DFT results

compound  symmetry  system  method  remark  result
a shorted capacitor of wurtzite AlN (0001) between Ta(110) electrodes  -  8 cation planes thick, bcc Ta strained to fit the film, abrupt single-domain model  r2SCAN+rVV10  not checked against measurements  minimum in-plane principal strain applied to the electrode to match the film (positive for tension) -3.7 %; electrode ε1 (higher principal value, matched to film, tensile +) 0.2 %
interstitial O₂ molecule in amorphous In-Ga-Zn oxide (In:Ga:Zn = 2:1:3)  -  adjacent to a void, where the charge 0 state is a triplet O₂ molecule with one O bound to Zn (2.19 Å) and one bound to no metal  r2SCAN  a learned potential made the glass; not checked against measurements, and a related check on crystals missed; one site in one model  charge-state transition level (0/-2) under the CBM 0.51 eV; charge-state transition level (0/-1) under the CBM 0.68 eV; charge-state transition level (-1/-2) under the CBM 0.34 eV
unsupported 8-cation-layer slab model of the (011̄2) surface of α-Al₂O₃ (corundum, R3̄c)  -  hkl in the 4.8 × 4.8 × 13.0 Å cell setting, 1 HF/24 Å² adsorbed on each face  r2SCAN+rVV10  not checked against measurements  mean surface M–(μ_3-OH) distance 1.97 Å; mean Bader charge of surface μ_3-OH -0.86 e
SiBrI₃_ads → SiI₃_ads + Br_ads on silicon-terminated TaSi₂(101̄2)  -  -  RPBE//rev-vdW-DF2  further bonds break past the saddle; the reactant is unbound in this method, so this means little  reaction barrier measured from the adsorbed reactant 0.07 eV
InGaZnO₄ with an amorphous structure  -  O atom (bonded to 1 In, 1 Ga and 2 Zn; 3.99 Å from the defect) at interstitial H (charge -1; as a hydroxyl; nearest metals In at 2.5 Å, Ga at 2.6 Å, Ga at 2.7 Å, In at 2.8 Å and Ga at 2.9 Å)  LAK on r2SCAN geometries  such values missed their lab check; a learned potential made the glass; metals trap two of the electrons, and in HSE06 such forms are almost never as stable as charge +1  ¹⁷O C_Q -2.48 MHz
gas-phase dissociative ionization e⁻ + MgCl(OiPr) → MgCl⁺ + OiPr + 2 e⁻  -  -  ωB97M-V//ωB97X-D3(BJ)  not checked against measurements  thermodynamic energy threshold E_thr at 0 K 11.74 eV
gas-phase dissociative ionization e⁻ + ZnEt → Zn⁺ + C2H5 + 2 e⁻  -  -  ωB97M-V//ωB97X-D3(BJ)  not checked against measurements  thermodynamic energy threshold E_thr at 0 K 9.85 eV
clean Co(0001)  -  surface Co atom (bonded to H and 9 Co, and to Si of the adsorbate; 0.1 Å above the adsorbate-free surface's top heavy atom; one of 6 alike) beside reacted trisilylamine (split into H8NSi3 (on Co) and H (on Co)), adsorbed at an areal density of 1.19/nm²  RPBE ΔSCF on r2SCAN+rVV10 geometries  its lab check passed, but had no case like this; other products may be lower; about the mean of a spin-split line  Co 2p3/2 binding energy shift relative to the substrate peak 0.06 eV
the transition state of the gas-phase oxidative addition RhCl(CO) + SiH2Cl2 → Rh(SiH2Cl)Cl2(CO)  -  singlet path, step 1 of 2  ωB97X-D3(BJ)  -  d(Si–Cl) for the bond broken by the reaction 2.10 Å; Mayer bond order of the Si–Cl bond broken in the reaction 0.96; Rh-Si internuclear distance for the bond formed in going from reactants to products 3.40 Å; Rh-Si MBO (bond formed on reaction) 0.03; Rh-Cl internuclear distance for the bond formed in going from reactants to products 2.47 Å; Rh-Cl MBO (bond formed on reaction) 0.33
hydrogen-passivated silicon (001) 2×1 surface having SB steps with rebonded edge atoms  -  reaction SnH4(g) + H* → SnH3* + H2(g) (exchange with a surface group; the two bonds swap partners) at a surface Si atom that is rebonded to a step, cell cross-section 4.73 nm² parallel to the surface  r2SCAN+rVV10  -  ZPE shift of the forward reaction barrier, from the adsorbed state -0.02 eV; ΔE_ZPE of the TS with respect to the separated reactants 0.01 eV; ZPE correction to the adsorption energy of the unreacted adsorbed state 0.02 eV; change in the reaction energy on including ZPE, for separated reactants going to separated products -0.09 eV
lone calcium adatom on suspended monolayer 1H-MoS₂ with a molybdenum monovacancy  -  -  r2SCAN+rVV10  this method missed its lab check  E_sheet + E_free atom − E_sheet+atom at the most stable site 6.78 eV; transition-state energy relative to the isolated atom, for passage through the sheet -5.05 eV; energy relative to bulk Ca at its deepest site -4.54 eV; energy at the through-sheet saddle point with respect to bulk calcium -2.81 eV; energy change from an adatom on the pristine sheet to the most stable site -5.01 eV; relative energy of the pass-through transition state (zero: adatom on pristine sheet) -3.29 eV
rock-salt ZrN  Fm-3m  Sn on Zr's site  r2SCAN  not checked against measurements  isotropic elastic dipole (positive for lattice expansion) 4.3 eV
Si–N bond scission by NH₄⁺/HF₂⁻ in water for the Si(OH)₃-NHSiH₃ cluster model of silicon nitride  -  3 additional explicit water molecules, 1 M preassociated etchant, associative pathway  ωB97M-V/SMD//B3LYP-D4  this method missed its lab check; the change with temperature is unreliable; ωB97M-V's Si-N barriers are far below those from measured etch rates  effective activation Gibbs energy at 80 °C (maximum rise above the lowest preceding minimum, reactants included) 58.3 kJ mol⁻¹; log10 of the pseudo-first-order Eyring rate constant per bond in s⁻¹ at 80 °C and 1 mol/L preassociated etchant 4.2
a regular Si-O bond near the interface of nitrided SiO2 on 4H-SiC(11-20)  -  0.7 Å into the amorphous SiO2 from interface 1, total charge 0, reaction: Si-O + H2 → Si-H + H-O  r2SCAN  one path at one site in one model; only H's modes are counted; not checked against measurements  ZPE correction to Ea,fwd with ordinary hydrogen (protium) 0.025 eV; ΔZPE of the forward barrier for D 0.018 eV; zero-point vibrational energy correction to the reverse activation barrier, ordinary hydrogen (¹H) -0.140 eV; ZPVE correction to the reverse reaction barrier with D -0.099 eV; reaction ZPE change, products minus reactants, with ¹H 0.165 eV; ΔZPE of reaction for D 0.117 eV
the gas-phase ion-pair formation e⁻ + MoCl4(OMe) → MoCl4⁻ + OCH3⁺ (rearranged) + e⁻  -  -  r2SCAN-D4//ωB97X-D3(BJ)  not checked against measurements  thermodynamic energy threshold E_thr at 0 K 7.21 eV
isolated V⁰–As⁰ atom pair  -  lowest-energy electronic state found  scalar-relativistic r2SCAN  -  excitation energy from the lowest to the next electron configuration found at 0.9 Å 0.81 eV; excitation energy from the lowest to the next electron configuration found at 1 Å 0.27 eV; excitation energy from the lowest to the next electron configuration found at 1.1 Å 0.22 eV; excitation energy from the lowest to the next electron configuration found at 1.2 Å 0.62 eV; excitation energy from the lowest to the next electron configuration found at 1.4 Å 0.67 eV; excitation energy from the lowest to the next electron configuration found at 1.5 Å 0.20 eV
gas-phase reaction [ZnI2]2 → 2 ZnI2  -  -  PBE0-D3(BJ)  not checked against measurements  ΔH_298K of dissociation 84.3 kJ mol⁻¹; reaction entropy at 298 K and 1 bar 138 J/(mol K)
Si(001) channel with La-doped HfO₂/SiO₂ as gate dielectric  -  Si dangling bond (backed by three Si) (charge +1; 1.0 Å into the Si from the Si/SiO2 interface at the channel's upper face; nearest its centre are Si at 0.0 Å, Si at 2.3 Å and Si at 2.3 Å) in a stack  PBEsol on HSE06 geometries  atoms' shifts narrowly missed their lab check; one small model of the interface  defect-induced initial-state Si 2p core-level shift for one atom 4.1 Å from the defect center 0.25 eV; defect-induced initial-state Si 2p core-level shift for one atom 4.2 Å from the defect center 0.16 eV
the aqueous conversion of [Zn(C2H7O7P2)(H2O)4]⁺ (octahedral, singlet, ligand bound by 2 phosphoryl O, protonated at alcohol O and phosphoryl O ×3) to [Zn(C2H7O7P2)(H2O)5]⁺ (octahedral, singlet, ligand bound by 1 phosphoryl O, protonated at alcohol O and phosphoryl O ×3)  -  balanced by liquid water; ligand, in any protonation state: 1-hydroxyethane-1,1-diphosphonate  r2SCAN-D4/SMD//B3LYP-D4 with no outer waters  not checked against measurements  standard Gibbs free energy change at 25 °C 0.7 kJ mol⁻¹
bare (1̄11)-oriented monoclinic HfO₂ surface  -  ordered monolayer of the carboxylic acid C7H6O2 (R-COOH → RCOO* + H*, R = phenyl, H* on a surface anion), 4.58 × 10¹⁴ molecules/cm², 2 per cell  rev-vdW-DF2  this kind of calculation missed its lab check; such changes were mostly too negative  ΔWF upon coating (vacuum-level offset, band bending not included) -2.05 eV
NH₂/NH-terminated amorphous Si₃N₄ (4.3 NH₂/nm², 4.3 NH/nm²)  -  reaction NH2* + BuNH2 → C4H10N* + NH3 (BuNH2 = butylamine), cell footprint 1.16 nm²  optB88-vdW//r2SCAN+rVV10  r2SCAN+rVV10 missed its lab check on barriers; a higher saddle may lie on the way; its edge-sharing tetrahedra may be unusually reactive; one patch of a glass that a learned potential made; the slab has a lower form  activation barrier from the adsorbed state 1.75 eV; energy of the transition state with respect to the separated reactants 0.80 eV
CH₂CCHCCH(ads) → CH₂CCHC(ads) + CH(ads) on NiSi(010) (Ni–Si termination, axis order b < a < c)  -  -  harmonic transition-state theory on optB88-vdW//rev-vdW-DF2  the same calculation in rev-vdW-DF2 missed its lab check on barriers  base-10 logarithm of the forward reaction rate constant in s⁻¹ at 200 °C -3.1; base-10 logarithm of the forward reaction rate constant in s⁻¹ at 300 °C -0.2; base-10 logarithm of the forward reaction rate constant in s⁻¹ at 400 °C 1.9; log10 kb (s⁻¹ per site, unit coverages) at 300 °C 0.0; log10 γ at 300 °C, γ = reaction probability per gas-surface collision 0.0
wurtzite AlN  P63mc  interstitial Al, charge 0, spin 1/2, about Cs symmetry, nucleus: Al with 4 N at 1.87 to 1.91 Å, 2.83 Å from the atom with the most spin  DD-PBE0 on HSE06 geometries  -  ²⁷Al nuclear quadrupole coupling constant (NQCC) -2.33 MHz; net unpaired spin inside the atomic Voronoi polyhedron 0.008 electrons
Si-doped wurtzite AlN with Si on 6.25% of cation sites and charge-compensating vacancies on 2.08% of cation sites  -  (0001) epitaxial film, -2% biaxial strain, alloy modeled by one Al₄₄Si₃N₄₈ SQS  PBEsol  the same calculation in r2SCAN+rVV10 missed its lab check  kt² 4.4 %
star-C4 adsorbed on Si-terminated CoSi2(111)  -  star-C4: three bare carbon atoms around a fourth  r2SCAN+rVV10//rev-vdW-DF2  the same calculation in rev-vdW-DF2 missed its lab check  E_form using CH₄ gas and H₂ gas as references 9.75 eV
La₂Ni₂Zn  Immm  r2SCAN-relaxed structure, a < b < c  HSE06 + Boltzmann transport with a constant mean free path  not checked against measurements  transverse Lorentz-force magnetoresistance Δρ/ρ (mean over three axes, B × MFP = 100 T nm) 2.3 %; transverse Lorentz-force magnetoresistance Δρ/ρ (mean over three axes, B × MFP = 1000 T nm) 58 %; orbital Δρ/ρ (B ∥ I, three-axis average, Bℓ = 100 T nm) 0.91 %; orbital Δρ/ρ (B ∥ I, three-axis average, Bℓ = 1000 T nm) 22 %
RuAl  Pm3̄m  crystal surface cut parallel to the (6 1̄ 1) plane, unreconstructed, vicinal to Al-ended (100), second lowest-energy edge termination in PBEsol at midway chemical potentials, whose least coordinated atom is Al with 4 neighbours, with 1 more Al atom per period than the crystal and its terraces would have  PBEsol  not checked against measurements  work function 3.7 eV
bare Mo(110) versus amorphous Si₃N₄ with 4.3 NH₂ and 4.3 NH per nm²  -  initial uptake of MoCl5 after the inhibitor butanal (100 Pa; a full layer wherever it stays), P_prec = 10 Pa  transition-state theory on rev-vdW-DF2//r2SCAN+rVV10 (no better than guessing on published processes)  this method missed its lab check on sticking probabilities; first steps on ideal surfaces, not a film's selectivity; one patch of a glass that a learned potential made; the limits are for a further step that takes 1 s or no time; the slab has a lower form; this approach missed its lab check on selectivity; uptake on Mo(110) is rough; uptake on Si3N4 may be too high  minimum log10 ratio of the uptake rate on Mo(110) to that on Si₃N₄ at 400 °C -8.6; minimum log10 ratio of the uptake rate on Mo(110) to that on Si₃N₄ at 550 °C -10.3; upper limit of the log10 uptake-rate ratio Mo(110)/Si₃N₄ at 400 °C -4.9; upper limit of the log10 uptake-rate ratio Mo(110)/Si₃N₄ at 550 °C -3.9
MoF₅ adsorbed on the Mo(110) surface precovered with 7.1 × 10^14 F atoms/cm²  -  1.12 nm² of surface per periodic cell  rev-vdW-DF2  this method missed its lab check on clean surfaces; the layer rearranges into a higher form than its reference, and a lower one may exist; it may split as it lands  chemisorption or physisorption energy (negative if bound) -3.32 eV
reaction Ti(cyclo[CCHCHCHCH])* → Ti* + cyclo[CCHCHCHCH]* on Si-terminated C49-TiSi2(021) (axes a < c < b)  -  -  r2SCAN+rVV10//rev-vdW-DF2  the same calculation in rev-vdW-DF2 missed its lab check  reaction barrier measured from the adsorbed reactant 2.40 eV
beta-SiC  -  bismuth-for-silicon substitution (BiSi), charge state +1, free-carrier scattering neglected, defect concentration 1 × 10²⁰ cm⁻³  r2SCAN + T-matrix and Boltzmann transport  this method missed its lab check on dopants that give free carriers; the defect's scattering is probably a little low  κL at 200 K 202 W/(m K); κL at 400 K 145 W/(m K); κL at 600 K 110 W/(m K)
rutile TiO2 with 2 Ga for Ti and 1 O vacancy in 16 formula units  -  lowest arrangement found, stress-free, space group Cm, the ideal rutile cell's axes a ≤ b, single domain at 0 K and fixed strain  r2SCAN+rVV10 with PBEsol's Born charges and ε∞  this method missed its lab check; a very soft mode makes the permittivity uncertain along one axis; functionals disagree on how polar it is; the cell is polar, so this may be a frozen ferroelectric's response; undoped rutile TiO2 comes out much too soft  directionally averaged static relative permittivity εr 262; static k-value in the a direction 145; static κ along the b axis 145; static dielectric constant along c 496